At the rev-vdW-DF2 level, C in place of one Si atom 0.3 Å below the Si-terminated C49-TiSi2(021) surface (axes a < c < b, C relaxes off the site) (remark: the real surface would probably be partly covered by its own adatoms) shows a height of C relative to the top atomic plane of the clean surface of -1.03 Å, a deviation of the carbon atom from the regular lattice position of 1.86 Å, a nearest C–Si separation of 1.91 Å, a nearest C–Ti separation of 2.02 Å, a q_Bader(C) of -1.94 e and a maximum displacement of the host atoms of 0.23 Å.
At the HSE06 on r²SCAN+rVV10 geometries level, Y-doped tetragonal (P42/nmc) Hf0.5Zr0.5O2 with Y on 6.25% of cation sites and compensating vacancies on 1.56% of O sites (in-plane lattice fixed to the polar phase's (001) plane at +2% biaxial strain, most stable orientation of this phase, one Hf15Zr15Y2O63 special quasirandom structure) (remark: the same calculation in r2SCAN+rVV10 missed its lab check; the tetragonal cell is distorted, and is tetragonal only on average) shows a relative energy with respect to the ferroelectric Pca2_1 film of -41.0 meV per formula unit.
According to r2SCAN, cubic intermetallic LuIr2 (space group Fd-3m, cubic) (structure optimized with r2SCAN) has a ρ₀λ figure of merit in the constant-mean-free-path approximation of 21.7 ×10⁻¹⁶ Ω m².
At the r²SCAN+rVV10 level, a C atom (bonded to H and 2 C, and to 2 Ir of the surface) of intact adsorbed RuCp2 on pristine iridium (111) substrate (0.98 nm⁻² coverage) (remark: partly dissociated, with a bond stretched by over 18%; at best metastable, as a reacted form is lower) shows a bonded C–H distance of 1.15 Å, a minimum bond distance r_min(C–C) of 1.48 Å, a longest C–C bond length of 1.51 Å, a length of the shortest bond from carbon to surface iridium of 2.21 Å, a distance from C to the farthest surface Ir atom bonded to it of 2.38 Å and a vertical distance above the highest heavy atom of the adsorbate-free surface of 1.9 Å.
At the CCSD(T)//PBE0-D3(BJ) level, the gas-phase reaction AlH2Cl → AlH + HCl (remark: not checked against measurements) shows a single-step enthalpy barrier at 298 K of 301.3 kJ/mol.
According to scalar-relativistic r²SCAN, an isolated pair of neutral F and Ca atoms (lowest electronic state found, spin-unrestricted) has an excess of α over β electrons at an interatomic distance of 1 Å of 1, an excess of α over β electrons at an interatomic distance of 1.1 Å of 1, an excess of α over β electrons at an interatomic distance of 1.2 Å of 1, an excess of α over β electrons at an interatomic distance of 1.3 Å of 1, an excess of α over β electrons at an interatomic distance of 1.4 Å of 1 and an excess of α over β electrons at an interatomic distance of 1.5 Å of 1.
According to HSE06-D3(BJ)//r²SCAN+rVV10, the etch step *Ga + *OH + HF(g) + NH3(g) → *Ga-F + H2O(g) + NH3(g) (HF turning OH into H2O, with NH3 as the proton's relay, with its F going to Ga) on amorphous InGaZnO4 (6.9 OH/nm²) (1.16 nm² supercell) (remark: not checked against measurements; a higher saddle may lie on the way; one patch of a glass that a learned potential made; the saddle covers only a later part of the step; the surface is metastable, as it has a lower form) has an energy barrier from the start of the reaction path of 0.28 eV, an apparent activation barrier relative to the separated reactants of -1.48 eV and a max_(i<j) (Ej − Ei) along the reaction path, including desorption of 1.43 eV.
According to rev-vdW-DF2, CHCHCH adsorbed on Cu(111) has a shortest interfacial C–Cu bond, adsorbate C to surface Cu of 1.96 Å, an internal C-H bond length of the adsorbate of 1.10 Å and a C–C bond length in the adsorbate of 1.42 Å.